Simulation summary

Within hybrid DFT (HSE06), K<sub>2</sub>SrSnTe<sub>4</sub> (space group I-42m, no. 121) ([100] axis strained uniaxially by -1.5%) is found to have a calculated E<sub>gap</sub> of 1.70 eV.

Experimentally, MgSe (zinc blende, F-43m) at ambient pressure has a band gap of 4.05 eV (300 K). Within hybrid DFT (HSE06), zinc-blende MgSe (space group F-43m) (at 1.5 GPa) is found to have a calculated E<sub>gap</sub> of 3.79 eV.

Hf2MoRu (space group P4/mmm) was studied in OFR2, where its calculated E<sub>gap</sub> equals 0.00 eV.

YZrSb<sub>2</sub> (space group R-3m, no. 166) was studied in hybrid DFT (HSE06), where its calculated E<sub>gap</sub> equals 0.00 eV.